Computed values

DFT-r2SCAN gives NH6AsO4 (space group I-42d) a ⟨q$_{Bader}$⟩(N) of -1.19 e, a ⟨q$_{Bader}$⟩(H) of 0.56 e, a ⟨q$_{Bader}$⟩(As) of 2.83 e and a ⟨q$_{Bader}$⟩(O) of -1.25 e.
DFT-r2SCAN predicts that Pd$_{5}$ZnSi (space group P4/mmm, #123) has a formation energy per atom of -0.51 eV/atom.
r2SCAN+U predicts that SrCa$_{2}$VF$_{8}$ (space group P2/m, #10) has an electron band mass of 0.60 mₑ.
DFT-r2SCAN gives Y$_{3}$Mg$_{3}$CuZn$_{2}$ (space group P$\bar{6}$2m, #189) an unscreened Drude ħω_p of 3.65 eV, a lowest of the three principal unscreened plasma energies of 2.89 eV, a lowest plasmon frequency of 3.80 eV, a photon-energy span of the clear window above the plasmon of 0.00 eV, a LSPR quality factor −ε′/ε″ (λ = 633 nm) of 0.83 and a solar absorptance of an opaque sample of 35 %.
r2SCAN shifted to the HSE06 gap predicts that Li$_{3}$InH$_{6}$ (space group P2$_{1}$/c, #14) has a direct-transition absorption onset at α = 1 × 10⁴ cm⁻¹ of 3.99 eV, a theoretical absorption onset energy minus bandgap of 0.34 eV, a direct-transition absorption onset at α = 10 × 10⁴ cm⁻¹ of 4.65 eV, a direct-transition absorption coefficient α(589 nm) of 0.00 per μm and a photovoltaic efficiency limit of a 0.5 μm film from direct optical transitions of 0.0 %.
r2SCAN+rVV10 predicts that CaSn$_{3}$Te$_{4}$ (space group Cmmm, #65) has an elastic stiffness constant C$_{44}$ of 14.7 GPa, an elastic stiffness constant C$_{55}$ of 58.4 GPa and an elastic stiffness constant C$_{66}$ of 15.0 GPa.
DFT-r2SCAN gives Ba$_{3}$AgZn$_{2}$ (space group P4/mmm, #123) an unscreened Drude ħω_p of 4.02 eV, a lowest of the three principal unscreened plasma energies of 3.71 eV, a lowest plasmon frequency of 8.43 eV, a LSPR quality factor −ε′/ε″ (λ = 633 nm) of 0.06, a solar absorptance of an opaque sample of 40 % and a VLT (10 nm film) of 37 %.
r2SCAN+U shifted to the HSE06 gap gives NH4VP2O7 (space group P21/c) a long-wavelength refractive index of 1.65, a high-frequency dielectric constant of 2.71, an index of refraction at 589 nm of 1.67, a long-wavelength birefringence of 0.049, a birefringence (λ = 589 nm) of 0.058 and an Abbe value of 38.
DFT-r2SCAN predicts that MgGaRhO$_{4}$ (space group P4$_{1}$22, #91) has a NN Ga–O separation of 1.86 angstrom, a NN Rh–O separation of 2.04 angstrom and a NN Mg–O separation of 2.05 angstrom.
r2SCAN+U predicts that NiMn$_{2}$Ti$_{3}$(PO$_{4}$)$_{6}$ (space group R3, #146) has an effective density of states for holes at room temperature of 6.1e+20 per cm³, an E(VB) − E(VB−1) in the spin channel of the valence-band maximum of 0.00 eV and an energy separation between the spin-up and spin-down valence-band maxima of 0.25 eV.
DFT-r2SCAN predicts that Mn$_{2}$Pd$_{2}$Au$_{3}$ (space group C2/m, #12) has a mean Bader atomic volume of manganese of 11.1 Å³, a mean Bader atomic volume of palladium of 16.4 Å³ and a mean Bader atomic volume of gold of 19.1 Å³.
r2SCAN+rVV10 gives La$_{6}$PdSe$_{5}$ (space group C2/m, #12) a 5d-projected local density of states at the Fermi level per eV per lanthanum atom of 0.68, a 4f-projected local density of states at the Fermi level per eV per lanthanum atom of 0.094, a 4d-projected local density of states at the Fermi level per eV per palladium atom of 0.053 and a 4p-projected local density of states at the Fermi level per eV per selenium atom of 0.049.
r2SCAN+rVV10 predicts that C$_{13}$H$_{9}$Cu$_{2}$N$_{3}$O$_{4}$ (space group Pc, #7) has a density of states effective mass for electrons of 2.8 mₑ, a N$_{C}$ (300 K) of 1.2e+20 per cm³, a spacing of the two lowest CBs of 0.00 eV, a hole DOS mass m$_{dh}$ of 23 mₑ, an effective density of states for holes at room temperature of 2.8e+21 per cm³ and a splitting of the top two valence bands of 0.00 eV.
DFT-r2SCAN gives Mn$_{3}$Ir (space group P6$_{3}$/mmc, #194) a modulus of the Mn atomic spin moment with SO coupling of 3.73 Bohr magnetons, a modulus of the Ir atomic spin moment with SO coupling of 0.15 Bohr magnetons and a total spin moment M$_{spin}$ with spin–orbit coupling (SOC) of 3.98 μB per formula unit.
DFT-r2SCAN predicts that VMnAs$_{2}$ (space group P$\bar{3}$m1, #164) has a ⟨q$_{Bader}$⟩(V) of 1.16 e, a ⟨q$_{Bader}$⟩(Mn) of 0.88 e and a ⟨q$_{Bader}$⟩(As) of -1.02 e.
DFT-r2SCAN gives Cs3RbCr2O8 (space group P-3m1) a density of states effective mass for electrons of 7.9 mₑ, a N$_{C}$ (300 K) of 5.6e+20 per cm³, a spacing of the two lowest CBs of 0.04 eV, a hole eff. mass of 10 mₑ, a hole DOS mass m$_{dh}$ of 13 mₑ and an effective density of states for holes at room temperature of 1.2e+21 per cm³.